At the r²SCAN level, C interstitial migration in tetragonal IrO₂ [P4₂/mnm, tetragonal] (equilibrium configuration C replacing O (host O ejected), highest transition state for diffusion in 3D, 3-fold O coordination) shows a ħω of C (softer of two modes perpendicular to the path, fixed host) of 121 meV and a higher vibrational energy ħω of C perpendicular to the migration path (host atoms fixed) of 129 meV.